compound, case, theory, remark, result
hydrogen-passivated silicon (111) surface, "reaction Si2H6(g) + H* → Si2H5* + H2(g) (exchange with a surface group; the molecule's Si atom gives one of its own H atoms to the leaving group, and takes the surface's) at a surface Si atom, 1.15 nm² surface cell", r2SCAN+rVV10, not checked against measurements, "E(TS) − E(adsorbed reactants) 2.14 eV; ΔETS (vs. separated reactants) 1.94 eV; reverse barrier from the adsorbed products 2.27 eV; overall activation energy (maximum energy increase from any state to any later state, including desorption) 2.14 eV"
dried a-SiO2 substrate with strained Si exposed at the surface and free OH at 1.4 groups/nm², "reaction Mo(CO)6 → Mo(CO)5* + CO, 1.45 nm² surface unit cell", HSE06-D3(BJ)//r2SCAN+rVV10, r2SCAN+rVV10 missed its lab check on barriers; one patch of a glass that a learned potential made; the slab has a lower form, "ETS − EIS, with the adsorbed state as initial state (IS) 1.30 eV; saddle-point energy relative to the isolated reactants 0.53 eV"